Simulation summary

Crystal, Space group, System, Functional, Substitution energy [eV]
trigonal Ta2HfK3O9, No. 164, "antimony atom occupying a tantalum lattice site, 1 in 6", DFT (PBEsol), 5.40